With ωB97M-V/C-PCM//B3LYP-D4, we obtain for neutral aqueous hydrolysis of the Si–O linkage in a Si(NHSiH3)(OSiH3)(OH)-OSiH3 cluster representing silicon oxynitride (microsolvated by 3 additional waters, in pure water, associative channel) (remark: this method missed its lab check) a G_rel of the reactant complex (RC) at 25 °C, with the infinitely separated reactants set to zero of 11.7 kJ/mol, a Gibbs free energy of the first intermediate (adduct) relative to the separated reactants at 25 °C of 50.9 kJ/mol, a second-intermediate free energy referenced to the free reactants (adduct, 25 °C) of 91.6 kJ/mol, a Gibbs energy of the third reaction intermediate (adduct) minus the summed Gibbs energies of the individual reactants at 25 °C of 74.7 kJ/mol and a ΔG of the product complex vs. separated reactants (25 °C) of 29.4 kJ/mol.
With r²SCAN-D4/SMD//B3LYP-D4, we obtain for the aqueous cleavage of the Si-Si bond of SiH2-SiH2 in the ring SiH2(SiH2)4 (a cluster model of amorphous silicon) by HF2⁻ (3 further explicit waters, etchant at 1 mol/L, associative path) (remark: this method missed its lab check) a G_rel of the reactant complex (RC) at 25 °C, with the infinitely separated reactants set to zero of 30.0 kJ/mol, a Gibbs free energy of the first transition state (Si-F bond formation and 2 H transfers) relative to the separated reactants at 25 °C of 60.1 kJ/mol, a Gibbs free energy of the first intermediate (adduct) relative to the separated reactants at 25 °C of 51.0 kJ/mol, a Gibbs energy of the 2nd intermediate with respect to the infinitely separated reactants at 25 °C (bond ruptured, new group attached to the centre) of 82.9 kJ/mol and a ΔG of the product complex vs. separated reactants (25 °C) of -57.3 kJ/mol.
Calculations on H3O⁺-assisted Si–N scission of Si(OSiH3)3-NHSiH3 (SiON cluster model) by HF in water (with 3 extra water molecules treated explicitly, 1 mol L⁻¹ preassembled etchant, via an associative pathway) with PBE0-D3(BJ)/SMD//B3LYP-D4 (remark: this method missed its lab check) yield a G_rel of the reactant complex (RC) at 25 °C, with the infinitely separated reactants set to zero of 21.4 kJ/mol, a Gibbs free energy of the first transition state (Si-F bond formation and 2 H transfers) relative to the separated reactants at 25 °C of 42.7 kJ/mol, a Gibbs free energy change for forming the intermediate adduct from the separated reactants at 25 °C of 0.0 kJ/mol, a G(TS2) − G(separated reactants) for the Si–N bond-breaking step at 25 °C of 12.9 kJ/mol and a ΔG of the product complex vs. separated reactants (25 °C) of -38.7 kJ/mol.
Calculations on the aqueous cleavage of the Si-N bond of Si(OH)-NH at a corner of the cage Si4(NH)6, whose other corners bear H (a cluster model of silicon nitride) by OH⁻ (3 further explicit waters, etchant at 1 mol/L, associative path) with ωB97M-V/SMD//B3LYP-D4 (remark: this method missed its lab check) yield a G_rel of the reactant complex (RC) at 25 °C, with the infinitely separated reactants set to zero of -10.3 kJ/mol, a free energy of TS1 (Si–O formation with H transfer) relative to the isolated reactants at 25 °C of 48.7 kJ/mol, a Gibbs free energy change for forming the intermediate adduct from the separated reactants at 25 °C of 21.4 kJ/mol, a G(TS2) − ΣG(isolated reactants) for Si–N bond breaking with 2 H transfers at 25 °C of 34.8 kJ/mol and a ΔG of the product complex vs. separated reactants (25 °C) of -101.1 kJ/mol.
With r²SCAN-D4/SMD//B3LYP-D4, we obtain for the aqueous cleavage of the In-O bond of In(OH)2(H2O)-OSn(OH)3 (a cluster model of an oxide of In, Ga, Zn or Sn, such as IGZO or ITO) by HF (3 extra explicit H2O, [etchant] = 1 M, incoming ligand coordinates to the metal first) (remark: this method missed its lab check; includes the metal's uptake of water; the metal may hold too few waters; forms with a further bridge, which can be much lower, were left out) a G_rel of the reactant complex (RC) at 25 °C, with the infinitely separated reactants set to zero of -92.9 kJ/mol, a ΔG_TS1 relative to the sum of the isolated reactants (In–F bond making, T = 25 °C) of -68.3 kJ/mol, a free energy at 25 °C of the intermediate with the bond unbroken and a new non-aqua ligand on the metal centre, relative to the isolated reactants of -116.3 kJ/mol, a G(TS2) − G(separated reactants) for the In–O bond-breaking step at 25 °C of -72.4 kJ/mol and a ΔG of the product complex vs. separated reactants (25 °C) of -84.2 kJ/mol.
With ωB97M-V/SMD//B3LYP-D4, we obtain for the aqueous-phase oxidation of Ge(SiH3)3-SiH3 (a cluster representing SiGe) at the Ge-Si bond by the HO2⁻ ion (stepwise oxidation mechanism, 3 additional explicit waters, etchant concentration 1 mol/L) (remark: this method missed its lab check) a G_rel of the reactant complex (RC) at 25 °C, with the infinitely separated reactants set to zero of 23.2 kJ/mol, a free energy at 25 °C of the 1st intermediate, before bond scission, taking the separated reactants as zero of 2.1 kJ/mol, a Gibbs energy of the second reaction intermediate referenced to the infinitely separated reactants (after bond scission, with no group in its place, 25 °C) of -4.3 kJ/mol, a Gibbs energy of the third transition state relative to the separated reactants (Ge-O forms and O-O breaks, 25 °C) of 28.9 kJ/mol and a ΔG of the product complex vs. separated reactants (25 °C) of -397.6 kJ/mol.
Calculations on the aqueous cleavage of the Sn-O bond of Sn(CH3)(OH)2-OSn(OH)2CH3 (a cluster model of a tin-oxo resist) by NH3 (3 further explicit waters, etchant at 1 mol/L, a path on which the metal first binds the new group) with ωB97M-V/C-PCM//B3LYP-D4 (remark: this method missed its lab check; includes the metal's uptake of water; the metal may hold too few waters; forms with a further bridge, which can be much lower, were left out) yield a G_rel of the reactant complex (RC) at 25 °C, with the infinitely separated reactants set to zero of -5.2 kJ/mol, a ΔG_TS1 relative to the sum of the isolated reactants (Sn–N bond making, T = 25 °C) of 9.0 kJ/mol, a Gibbs energy change at 25 °C from the separated reactants to the first intermediate (bond uncleaved, metal bearing a new group other than water) of -22.9 kJ/mol, a free energy at 25 °C of the second activated complex (2 hydrogen transfers) relative to the sum of the individual reactant free energies of 7.7 kJ/mol, a free energy of intermediate 2, with the bond unbroken and a new non-aqua ligand on the metal centre, relative to the isolated reactants at 25 °C of -35.4 kJ/mol and a TS3 free energy vs. free reactants (Sn-O bond rupture, 25 °C) of -10.8 kJ/mol.
With PBE0-D3(BJ)/SMD//B3LYP-D4, we obtain for Ti–O hydrolysis (cluster: TiF3-OTi(OH)3, model for: TiO2, reagent and solvent: water) (neat H₂O, hydrolytic route, 3 added explicit H₂O) (remark: this method missed its lab check; includes the metal's uptake of water; the metal may hold too few waters; forms with a further bridge, which can be much lower, were left out) a G_rel of the reactant complex (RC) at 25 °C, with the infinitely separated reactants set to zero of -32.4 kJ/mol, a free energy change from the separate reactants to the Ti-O bond-breaking transition state at 25 °C of 20.1 kJ/mol and a ΔG of the product complex vs. separated reactants (25 °C) of 5.8 kJ/mol.
Calculations on the aqueous cleavage of the Ge-Ge bond of Ge(GeH3)(OH)2-GeH3 (a cluster model of germanium) by F⁻ (3 further explicit waters, etchant at 1 mol/L, direct path with no adduct) with ωB97M-V/SMD//B3LYP-D4 (remark: this method missed its lab check) yield a G_rel of the reactant complex (RC) at 25 °C, with the infinitely separated reactants set to zero of 28.8 kJ/mol, a relative Gibbs free energy of TS1 (Ge-F bond making, Ge-Ge bond breaking, 25 °C, separated reactants = 0) of 105.0 kJ/mol, a G(intermediate) − G(separated reactants) at 25 °C (bond broken, new group on the center) of 95.9 kJ/mol, a G(TS2) − G(separated reactants) for H transfer at 25 °C of 117.9 kJ/mol and a ΔG of the product complex vs. separated reactants (25 °C) of 40.6 kJ/mol.
Calculations on the aqueous cleavage of the Si-O bond of SiF-O at a corner of the cage Si4O6, whose other corners bear H (a cluster model of SiO2) by HF2⁻ (3 extra explicit H2O, [etchant] = 1 M, associative pathway) with LC-ωPBE-D3(BJ)/SMD//B3LYP-D4 (remark: this method missed its lab check) yield a G_rel of the reactant complex (RC) at 25 °C, with the infinitely separated reactants set to zero of 35.3 kJ/mol, a ΔG_TS1 relative to the sum of the isolated reactants (Si–F bond making, T = 25 °C) of 39.0 kJ/mol, a Gibbs free energy of the first intermediate (adduct) relative to the separated reactants at 25 °C of -4.6 kJ/mol, a Gibbs free energy of TS2 (Si–F bond formation with H transfer) relative to the separated reactants at 25 °C of 5.0 kJ/mol, a second-intermediate free energy referenced to the free reactants (adduct, 25 °C) of -24.8 kJ/mol and a ΔG of the product complex vs. separated reactants (25 °C) of -79.5 kJ/mol.
Calculations on Si-H bond cleavage in SiH(SiH3)2-H (Si cluster model) by aqueous F⁻ (2 extra explicit H2O, [etchant] = 1 M, associative pathway) with DLPNO-CCSD(T)/CBS//B3LYP-D4 plus ωB97M-V/SMD solvation (remark: this method missed its lab check) yield a G_rel of the reactant complex (RC) at 25 °C, with the infinitely separated reactants set to zero of 31.1 kJ/mol, a ΔG_TS1 relative to the sum of the isolated reactants (Si–F bond making, T = 25 °C) of 57.0 kJ/mol, a Gibbs free energy change for forming the intermediate adduct from the separated reactants at 25 °C of 47.7 kJ/mol, a Gibbs free energy of TS2 (Si–H bond cleavage with H transfer) relative to the separated reactants at 25 °C of 118.6 kJ/mol and a ΔG of the product complex vs. separated reactants (25 °C) of -9.9 kJ/mol.
Calculations on the aqueous-phase H3O⁺-promoted hydrolysis of the Si–O linkage in Si(OH)F2-OH (3 extra explicit H2O, [etchant] = 1 M, associative pathway) with r²SCAN-D4/SMD//B3LYP-D4 (remark: this method missed its lab check; probably too high, as the hydronium must stay beside the bond) yield a G_rel of the reactant complex (RC) at 25 °C, with the infinitely separated reactants set to zero of 22.9 kJ/mol, a ΔG_TS1 relative to the sum of the isolated reactants (Si–O bond making, T = 25 °C) of 56.1 kJ/mol, a Gibbs free energy of the first intermediate (adduct) relative to the separated reactants at 25 °C of 45.5 kJ/mol, a second-intermediate free energy referenced to the free reactants (adduct, 25 °C) of 48.5 kJ/mol, a Gibbs energy of the third reaction intermediate (adduct) minus the summed Gibbs energies of the individual reactants at 25 °C of 46.6 kJ/mol and a free energy of the Si–O bond-breaking transition state TS4 relative to the isolated reactants at 25 °C of 56.6 kJ/mol.
With DLPNO-CCSD(T)/CBS//B3LYP-D4 plus ωB97M-V/SMD solvation, we obtain for the aqueous cleavage of the Si-Cl bond of Si(OSiH3)(OH)2-Cl (a cluster model of SiO2 with leftover Cl) by HF (3 extra explicit H2O, [etchant] = 1 M, associative pathway) (remark: this method missed its lab check) a G_rel of the reactant complex (RC) at 25 °C, with the infinitely separated reactants set to zero of 28.6 kJ/mol, a Gibbs free energy of the first transition state (Si-F bond formation and 2 H transfers) relative to the separated reactants at 25 °C of 54.0 kJ/mol, a Gibbs free energy change for forming the intermediate adduct from the separated reactants at 25 °C of 22.2 kJ/mol, a G(TS2) − G(separated reactants) for the Si–Cl bond-breaking step at 25 °C of 23.3 kJ/mol and a ΔG of the product complex vs. separated reactants (25 °C) of -26.8 kJ/mol.
Calculations on Si–H bond oxidation in SiF3-H by aqueous H2O2 (stepwise oxidation mechanism, 3 additional explicit waters, etchant concentration 1 mol/L) with ωB97M-V/SMD//B3LYP-D4 (remark: this method missed its lab check) yield a G_rel of the reactant complex (RC) at 25 °C, with the infinitely separated reactants set to zero of 29.3 kJ/mol, a Gibbs free energy change for forming the intermediate adduct from the separated reactants at 25 °C of 28.2 kJ/mol, a relative Gibbs energy of TS2 at 25 °C (forming H-O, breaking Si-H and O-O, transferring H, separated reactants = 0) of 77.4 kJ/mol and a ΔG of the product complex vs. separated reactants (25 °C) of -431.3 kJ/mol.
Calculations on the aqueous cleavage of the Si-O bond of Si(OH)3-OCH3 (a cluster model of deposited SiO2) by acid hydrolysis with H3O⁺ (3 further explicit waters, etchant at 1 mol/L, associative path) with DLPNO-CCSD(T)/CBS//B3LYP-D4 plus ωB97M-V/SMD solvation (remark: this method missed its lab check; probably too high, as the hydronium must stay beside the bond) yield a G_rel of the reactant complex (RC) at 25 °C, with the infinitely separated reactants set to zero of 28.1 kJ/mol, a free energy of TS1 (Si–O formation with H transfer) relative to the isolated reactants at 25 °C of 71.4 kJ/mol, a Gibbs free energy change for forming the intermediate adduct from the separated reactants at 25 °C of 55.6 kJ/mol, a relative Gibbs energy of TS2 (Si-O cleavage and H transfer, 25 °C, separated reactants = 0) of 68.9 kJ/mol and a ΔG of the product complex vs. separated reactants (25 °C) of 29.5 kJ/mol.
With PBE0-D3(BJ)/SMD//B3LYP-D4, we obtain for the titanium silicate model compound Si(OH)3-OTi(OH)3 undergoing Si–O cleavage by OH⁻ in aqueous medium (3 extra explicit H2O, [etchant] = 1 M, associative pathway) (remark: this method missed its lab check; includes the metal's uptake of water; the metal may hold too few waters; forms with a further bridge, which can be much lower, were left out) a G_rel of the reactant complex (RC) at 25 °C, with the infinitely separated reactants set to zero of -57.3 kJ/mol, a Gibbs free energy of the first transition state (Si-O bond formation and 2 H transfers) relative to the separated reactants at 25 °C of 21.8 kJ/mol, a Gibbs free energy change for forming the intermediate adduct from the separated reactants at 25 °C of -1.6 kJ/mol, a G(TS2) − G(separated reactants) for the Si–O bond-breaking step at 25 °C of 13.3 kJ/mol and a ΔG of the product complex vs. separated reactants (25 °C) of -31.6 kJ/mol.